Simulation summary

| Crystal | Space group | System | Theory | Remark | Result |
|---|---|---|---|---|---|
| Ge(100)-p(2×2) (clean, buckled dimers) | - | Cl atom (in Cl3Zr; bonded to Zr, and to Ge of the surface) of the adsorbed product of the step ZrCl4 → ZrCl3* + Cl*, coverage 0.78 per nm² | HSE06 ΔSCF on r2SCAN+rVV10 geometries | its lab check passed, but had no case like this; the product may have lower forms | BE(Cl 2p3/2) relative to E_vac of the surface prior to adsorption (single-line experimental calibration) 203.39 eV |
| cubic indium phosphide | F4̄3m | Na at the In position (Na_In), charge -1, spin 1/2, about C3v symmetry, nucleus: In with 4 P at 2.55 to 2.56 Å, 6.18 Å from the atom with the most spin, mean of 3 alike | HSE | - | Voronoi spin population of the atom 0.006 electrons; PAW-sphere p spin population of the atom 0.007 electrons; d-orbital spin population in the atom's PAW sphere 0.002 electrons |
| molybdenum | Im3̄m | randomly distributed S_Mo substitutional defects, 3.0 per 100 lattice sites | GGA-PBEsol | - | root-mean-square displacement of atoms from their ideal lattice positions 0.04 Å; maximum principal strain relative to the perfect crystal at equal volume, in any cell, ±2 percentage points 0.1 % |
| monoclinic zirconia | - | defect pair of Sc at the Zr position and Ta at the Zr position (Sc_Zr–Ta_Zr), in its lowest form at each charge | HSE | not checked against measurements | relaxation volume for q = +1, EF at the VBM -4.5 Å³; charge-state +1 relaxation volume, Fermi level pinned to the conduction band edge -5.1 Å³ |
| non-crystalline Ga-Zn oxide of metal composition Ga:Zn = 1:5 | - | O atom (neighbours Zn at 1.91 Å (which has 4 O), Zn at 1.99 Å (4 O), Zn at 2.02 Å (4 O), Zn at 2.49 Å (5 O)), defect-free, quenched sample 7 | r²SCAN | not checked against measurements; a learned potential made the glass | O 1s XPS binding energy shift (initial-state approximation) referenced to the mean of all O sites in the defect-free film -0.08 eV |
| vitreous WO₃ | - | one H2 molecule, at one cell's lowest site, centred 2.74 Å from the nearest atom of the undisturbed glass, closest contact H to O 2.68 Å, at rest | r2SCAN+rVV10 | a learned potential made the glass; its cells are open ones, with large voids | harmonic wavenumber ν̃ of the highest-frequency guest mode in a rigid glass matrix 4310 cm^-1; 2nd highest harmonic frequency from the guest-only partial Hessian 490 cm^-1; 3rd largest harmonic wavenumber of the guest species with the host immobilized 240 cm^-1; 4th highest harmonic normal-mode frequency of the gas species with the glass network fixed 200 cm^-1; 5th highest harmonic normal-mode frequency of the gas species with the glass network fixed 130 cm^-1 |
| amorphous SiO₂ surface at a coverage of 4.1 Si-CH₃ groups per nm² | - | C atom (bonded to 3 H and C; one of 4 alike) of intact adsorbed Hf(OEt)4, coverage 0.34 per nm² | PBEsol ΔSCF on r2SCAN+rVV10 geometries | not checked against measurements; one small patch, and a learned potential made the glass | core-level C 1s binding-energy shift (relative to C bonded to 3 H and C in gaseous Hf(OEt)4) -0.99 eV |
| Hf on Mo's site near the interface of amorphous HfO2 on monolayer MoS2 | - | 3.0 Å into the monolayer MoS2 from interface 2, at a site bonded to 6 S, Fermi level at the VBM of monolayer MoS2, against hcp Hf and bcc Mo | r2SCAN+rVV10 | one site in one model; a broken-symmetry spin state; not checked against measurements | formation energy, charge state 0 -0.38 eV |
| rearranged hydroxylated (OH-terminated) hexagonal La₂O₃(0001) surface at an adsorbed HF coverage of 5.0 nm⁻² | - | removal of one surface atom as H2O(g), 1.20 nm² cell | HSE06//r2SCAN+rVV10 | not checked against measurements; a rebuilt layer, which a real surface needn't reach; an upper bound | E_rem, lowest value among the sites found, any ligands sourced from the surface 1.39 eV |
| CHCHCHCCHCH* + O* → CHCHCCHCCH* + OH* on Rh(100) | - | - | harmonic transition-state theory on r2SCAN+rVV10//rev-vdW-DF2 | the same calculation in rev-vdW-DF2 missed its lab check on barriers | log10(kf/s⁻¹) at 200 °C, per site at unit coverages -4.0; log10(kf/s⁻¹) at 300 °C, per site at unit coverages -1.1; log10(kf/s⁻¹) at 400 °C, per site at unit coverages 1.0; log10 of the reverse rate constant in s⁻¹ at 300 °C, per site at unit coverages -3.9 |
| a-InGaZnO (In:Ga:Zn = 1:1:4) | - | O atom (bonded to 1 In and 3 Zn; 2.95 Å from the defect) at an O vacancy holding one H (charge -1; as H on metal; the missing O was bonded to 1 Ga and 2 Zn; nearest metals Ga at 1.6 Å, Zn at 1.7 Å, Zn at 2.3 Å, Zn at 3.1 Å and Zn at 3.2 Å) | r²SCAN | such values missed their lab check; a learned potential made the glass; metals trap two of the electrons, and in HSE06 such forms are almost never as stable as charge +1; the sign means little, as η is near 1 | C_Q(¹⁷O) 2.16 MHz; EFG tensor asymmetry 1 |
| 4H-silicon carbide | - | defect pair of Be at the Si position and Cl at the C position (Be_Si–Cl_C), on the hexagonal site of C and the quasi-cubic site of Si, net spin 1 μB at charge 0 and 0 μB at charge -1 | HISS + one-dimensional multiphonon theory with HSE06 coupling | depends on the cell's size; such values missed their lab check badly, and real capture can be far faster | direct multiphonon electron capture cross-section at 300 K, charge state 0 1.7e-14 cm² |